Simulation summary

harmonic transition-state theory on RPBE//rev-vdW-DF2 run on reaction CH3OH* → CH3* + OH* on Ru(0001) precovered with 2.9 tmm per nm², 1.02 nm² cell, tmm: trimethylenemethane (remark: a lower path, on which other bonds change too, may exist; only an estimate, as no saddle converged) finished: log10 of the forward rate constant in s⁻¹ (200 °C) = -18.2, log10 of the forward rate constant in s⁻¹ (300 °C) = -13.2, log10 of the forward rate constant in s⁻¹ (400 °C) = -9.6, log10 of the backward rate constant in s⁻¹ (300 °C, per site at unit coverages) = -5.0, log10 of the reaction probability per collision from the gas (300 °C, if the layer doesn't block it) = -28.8
r2SCAN meta-GGA run on zinc sulphide in P63mc, wurtzite, uniaxial tension along [2-1-10], all other stress components relaxed finished: strain energy (at 15% tensile strain) = 100.5 meV/atom, strain energy (at 17.5% tensile strain) = 129.0 meV/atom, strain energy (at 20% tensile strain) = 158.6 meV/atom, strain energy (at 22.5% tensile strain) = 188.5 meV/atom, strain energy (at 25% tensile strain) = 218.4 meV/atom, strain energy (at 27.5% tensile strain) = 247.7 meV/atom
HSE06 on r2SCAN+rVV10 geometries run on antipolar orthorhombic (Pbca) Hf0.5Zr0.5O2 doped with 6.25 cat.% Sn, epitaxially strained to the (111) plane of the polar phase at +2% biaxial strain, in its own lowest-energy orientation, single Hf15Zr15Sn2O64 SQS (remark: not checked against measurements) finished: energy relative to the polar Pca21 film = 13.2 meV per formula unit
LAK ΔSCF on r2SCAN geometries run on amorphous indium-gallium oxide (1:2 In:Ga), In atom (with a share of the trapped electrons; neighbours O at 2.09, 2.13, 2.17 and 2.32 Å; nearest metal Ga at 2.59 Å; 1.65 Å from the defect) at an O vacancy (charge 0; the missing O was bonded to 3 In and 1 Ga; nearest metals In at 1.7 Å, Ga at 2.1 Å, In at 2.3 Å, In at 2.4 Å and Ga at 3.0 Å) (remark: not checked against measurements; a learned potential made the glass) finished: core-level In 3d binding-energy shift (relative to its element's mean in the defect-free film) = -0.41 eV
DD-RSH-CAM run on GaAl3P4 in P-43m, Mo on Ga's site, an ordered alloy finished: zero phonon line (hole capture at charge 0) = 1.38 eV, relaxation energy (hole capture at charge 0) = 0.23 eV, mean phonon energy (hole capture at charge 0) = 42 meV, lower bound on the Huang Rhys factor (hole capture at charge 0) = 5.5, classical barrier to nonradiative capture (hole capture at charge 0) = 1.45 eV, emission peak if radiative (hole capture at charge 0) = 1.15 eV
rev-vdW-DF2//r2SCAN+rVV10 run on RuCp2 adsorbed on fluorinated monoclinic ZrO2(001), with 7.5 bridging F per nm², molecularly adsorbed at 0.93 per nm² (remark: not checked against measurements) finished: adsorption energy (negative if bound) = -0.57 eV
rev-vdW-DF2//r2SCAN+rVV10 run on (110) surface of GaAs capped with one OH on each top-layer Ga and one H on each top-layer As, etch step *Ga + *OH + HF(g) + NH3(g) → *Ga-F + H2O(g) + NH3(g) (HF turning OH into H2O, with NH3 as the proton's relay), surface area of 1.35 nm² per cell (remark: not checked against measurements; a lower path may exist; the surface is metastable, as it has a lower form) finished: activation barrier (from the adsorbed state) = 0.22 eV, transition-state energy (relative to the separated reactants) = -1.10 eV, reverse barrier (from the adsorbed products) = 0.37 eV, overall barrier (largest rise from any state to a later one, desorption included) = 1.09 eV
HISS run on Zn on Si's site near the interface of amorphous SiO2 on amorphous InGaZnO4, 5.7 Å into the amorphous SiO2 from interface 2, at a site bonded to 4 O (remark: one site in one model; a metastable level in HSE06; includes a wider rearrangement of the stack; the same calculation in HSE06 missed its lab check) finished: transition level above valence band of amorphous InGaZnO4 (-1/-2) = 2.42 eV
r2SCAN meta-GGA run on niobium disilicide in P6222, point defect Fe_Nb finished: Bader charge of Fe = 0.25 e, magnetic moment of Fe = 2.20 μB, relaxation volume = -6.2 Å³, shortest Fe-Si distance = 2.55 Å, shortest Fe-Nb distance = 3.25 Å
HISS run on V_O carrying 2 extra F atoms near the amorphous SiO2/orthorhombic Hf0.5Zr0.5O2(100) interface, in o-Hf0.5Zr0.5O2, 0.7 Å away from interface 1 (remark: one site in one model; a lower state of another sort isn't counted; not checked against measurements) finished: binding energy (positive if bound) relative to 2 free F atoms (Fermi level at the VBM of orthorhombic Hf0.5Zr0.5O2) = 1.19 eV, binding energy (positive if bound) relative to 2 free F atoms (Fermi level at mid-gap of orthorhombic Hf0.5Zr0.5O2) = 7.64 eV
r2SCAN meta-GGA run on amorphous indium-gallium oxide (2:1 In:Ga), O atom (bonded to 3 In; 2.94 Å from the defect) at an O vacancy holding one H (charge +1; as H on metal; the missing O was bonded to 2 In and 1 Ga; nearest metals Ga at 1.9 Å, In at 2.1 Å, In at 2.4 Å, Ga at 3.0 Å and In at 3.1 Å) (remark: such values missed their lab check; a learned potential made the glass) finished: quadrupole coupling C_Q of ¹⁷O = 6.30 MHz, field-gradient asymmetry η = 0.69
HSE06 on r2SCAN geometries run on amorphous indium-gallium oxide (1:5 In:Ga), In atom (bonded to 5 O at 2.11 to 2.20 Å), sample 7, generated by quenching, no defect introduced (remark: such values missed their lab check, which had only other elements; a learned potential made the glass) finished: quadrupole coupling C_Q of ¹¹⁵In = 143 MHz
r2SCAN on HSE06 geometries run on h-boron nitride in P63/mmc, point defect N_B, at the measured lattice, charge +1, spin 1/2, about D3h symmetry, nucleus: B with 3 N at 1.45 Å, 3.63 Å from the atom with the most spin, mean of 6 alike (remark: in a test radical the isotropic part was over 25% off the all-electron value) finished: isotropic ¹¹B hyperfine coupling a = 0.05 MHz, axial ¹¹B hyperfine coupling b (A∥ = a + 2b) = 0.40 MHz
HSE06 on r2SCAN geometries run on amorphous phase of In-Ga-Zn-O with 1:1:4 cation stoichiometry, Zn atom (bonded to 4 O; 3.36 Å from the defect) at an O vacancy (charge 0; the missing O was bonded to 1 Ga and 2 Zn; nearest metals Ga at 1.5 Å, Zn at 1.7 Å, Zn at 2.2 Å, Zn at 3.1 Å and Zn at 3.2 Å) (remark: such values missed their lab check; a learned potential made the glass) finished: quadrupole coupling C_Q of ⁶⁷Zn = 13.5 MHz
r2SCAN + one-dimensional multiphonon theory with HSE06 coupling run on α-quartz silicon dioxide, S_O-Zr_Si pair, total magnetization (μB): 0 for q = 0, 1 for q = -1 (remark: depends on where the coupling is taken; such values missed their lab check badly, and real capture can be far faster) finished: direct multiphonon capture cross-section at 300 K (electron capture at charge 0) = 5.4e-16 cm²
r2SCAN meta-GGA run on Ni2Al3 in P-3m1, D5₁₃ structure, uniaxial tension along [2-1-10], all other stress components relaxed finished: distance between the Ni-Al neighbours that the load stretches most (at 12.5% tensile strain) = 2.706 Å, distance between the Ni-Al neighbours that the load stretches most (at 15% tensile strain) = 2.749 Å
r2SCAN meta-GGA run on scandium trialuminide in Pm-3m, vacancy-mediated bismuth diffusion, on the Al sublattice, in a pair with one Al vacancy finished: Bader charge of Bi (at the transition state) = -1.29 e, magnetic moment of Bi (at the transition state) = 0 μB, relaxation volume (at the transition state) = 15.1 Å³, shortest Bi-Sc distance (at the transition state) = 2.90 Å, shortest Bi-Al distance (at the transition state) = 3.00 Å
LAK on r2SCAN geometries run on melt-quenched amorphous InGaZnO4 (quench rate 270 K/ps), In atom (neighbours O at 2.09, 2.11, 2.20, 2.20 and 2.27 Å; nearest metal Ga at 2.97 Å; 6.0 Å from the defect) at an O vacancy holding one H (charge 0; as H on metal; the missing O was bonded to 2 In, 1 Ga and 1 Zn; nearest metals In at 2.1 Å, Zn at 2.2 Å, In at 2.3 Å, Ga at 3.2 Å and Ga at 3.4 Å) (remark: not checked against measurements; a learned potential made the glass; it may ionize in a larger cell; the isotropic part lacks core polarization; this form is never the stable one in HSE06) finished: isotropic ¹¹⁵In hyperfine coupling = 148 MHz, principal ¹¹⁵In hyperfine value (smallest in size) = 146 MHz, principal ¹¹⁵In hyperfine value (middle in size) = 147 MHz, principal ¹¹⁵In hyperfine value (largest in size) = 150 MHz
ωB97M-V//ωB97X-D3(BJ) run on gas-phase dissociation Sc(NMe2)2(OH)⁺ → Sc(NMe2)2 + OH⁺ (remark: not checked against measurements) finished: dissociation energy at 0 K = 11.42 eV
RPBE//rev-vdW-DF2 run on SiH3CH3* → CH3* + SiH3* on Si-terminated TaSi2(10-12) with 3.9 N(CH3)2 nm⁻² preadsorbed, in-plane cell area 1.53 nm² (remark: the layer rearranges into a higher form than its reference, and a lower one may exist; only an estimate, as no saddle converged; the clean surface's value is doubtful) finished: energy of the transition state less that on the clean surface, both relative to the gas = 2.53 eV
DD-RSH-CAM run on cubic scandia, point defect Se_O (remark: this charge state isn't settled) finished: distance from the Se atom to its nearest neighbour, Sc (charge 0) = 2.38 Å, displacement of the Se atom from the lattice site (charge 0) = 0.41 Å, distance from the Se atom to its nearest neighbour, Sc (charge -2) = 2.38 Å, displacement of the Se atom from the lattice site (charge -2) = 0.38 Å
HSE06 on r2SCAN geometries run on amorphous indium-gallium oxide (1:1 In:Ga), Ga atom (bonded to 5 O; 2.66 Å from the defect) at an O vacancy with one H 3.0 Å away (charge +1; as H on metal; the missing O was bonded to 2 In and 2 Ga; the metals nearest to the vacant site are In at 2.2 Å, Ga at 2.4 Å, Ga at 2.4 Å, In at 2.8 Å and Ga at 3.4 Å) (remark: such values missed their lab check; a learned potential made the glass; the sign means little, as η is near 1) finished: quadrupole coupling C_Q of ⁷¹Ga = 14.0 MHz
PBEsol on rescaled r2SCAN geometries run on aluminum in Fm-3m, Ta_Al + O_i defect complex, 108-site supercell, pair separation 4.31 Å, 1 common host neighbor, O coordinated by 4 Al (remark: not checked against measurements; the interaction reaches far, so further shells and periodic images may matter) finished: binding energy (positive if they attract) = 0.088 eV
PBEsol on r2SCAN+rVV10 geometries run on short-circuited W(110)/Pca2_1-Hf0.5Zr0.5O2(001)/W(110) heterostructure, film 8 cation planes thick, ordered alloying, bcc W at the film's in-plane lattice constant, sharp monodomain, cubic fluorite reference for P, Ru monolayer substituting the top electrode's film-side first plane, polarization pointing from the bottom interface toward the top (remark: not checked against measurements; an electrode reconstructed) finished: shift of the top interface's electron barrier from the unmodified interface's = 0.44 eV
dielectric-dependent range-separated hybrid r2SCAN run on Pt substitutional at the Se site of freestanding single-layer InSe finished: most stable charge with Fermi level in mid gap = 0.00 e, highest stable charge = 0.00 e, lowest stable charge = -1 e
optB88-vdW on rev-vdW-DF2 geometries run on (111) face of bare iridium, ordered monolayer of the thiol C10H5F17S (R-SH → RS* + ½ H2, R = 1H,1H,2H,2H-perfluorodecyl), 2.24 molecules per square nanometre, with 1 in the computational cell (remark: this kind of calculation missed its lab check; such changes were mostly too negative; noisy by about 0.05 eV) finished: change in work function on coating = -0.46 eV
DFT (PBEsol) run on molybdenum in Im-3m, Ni randomly substituted for Mo, 12.0 defects per 100 lattice sites finished: typical distance from Ni to the nearest Ni = 2.97 Å, typical distance from Ni to the nearest Mo = 2.63 Å, typical distance from Mo to the nearest Mo = 2.63 Å
HSE06 ΔSCF on r2SCAN+rVV10 geometries run on AlN(10-10) with one NH2 adsorbed at each top-layer Al site and one H at each top-layer N site, O atom (bonded to Mo; accepting an H bond from N; one of 2 alike) of intact adsorbed MoO2Cl2, coverage 1.08 × 10¹⁴ cm⁻² (remark: its lab check passed, but had no case like this; less sure, as electrons probably drifted into a level that the hole pulls down) finished: core-level O 1s binding energy (from the vacuum level of the adsorbate-free surface, calibrated to one measured line) = 534.75 eV
HISS run on missing oxygen atom near the interface of o-Hf0.5Zr0.5O2(100) on a-Al2O3, 0.1 Å into the amorphous Al2O3 from interface 2, at a site bonded to 2 Al + 1 Hf + 1 Zr, Fermi level at the VBM of orthorhombic Hf0.5Zr0.5O2, against O2 molecules (remark: one site in one model; a lower structure may be missing; not checked against measurements) finished: formation energy (charge +2) = -3.60 eV
HSE06 hybrid DFT run on interstitial H near the interface of SiO2 on Si(001), 0.6 Å into the amorphous SiO2 from interface 1, bonded to 2 Si at charge +1, bonded to 1 Si at charge -1 (remark: one site in one model; its depth differs with its charge) finished: net spin moment (charge state +1) = 0.00 μB, length of the H atom's shortest bond, to Si (charge state +1) = 1.587 Å, intrinsic atomic orbital (IAO) charge of the H atom (charge state +1) = -0.16 e
RPBE run on cobalt in P63/mmc, vacancy-trapped helium, FM (remark: not checked against measurements) finished: log10 of the vacancies per host atom needed to trap half of the He (100 °C) = -33.8, log10 of the vacancies per host atom needed to trap half of the He (400 °C) = -18.6, log10 of the vacancies per host atom needed to trap half of the He (800 °C) = -11.5
harmonic transition-state theory on r2SCAN+rVV10//rev-vdW-DF2 run on reaction dmap* → CH3N(CH3)CH2C(CH3)O* + H* on Al/Ni-terminated NiAl(110) precovered with 6.4 O per nm², 0.94 nm² cell, dmap: 1-dimethylamino-2-propoxide (remark: the same calculation in rev-vdW-DF2 missed its lab check on clean surfaces' barriers; the barrier may be too high, as the path starts above the reactants' lowest state; the surface itself rearranges; the search may have missed a lower arrangement of the layer) finished: log10 of the forward rate constant in s⁻¹ (200 °C) = -1.0, log10 of the forward rate constant in s⁻¹ (300 °C) = 1.7, log10 of the forward rate constant in s⁻¹ (400 °C) = 3.6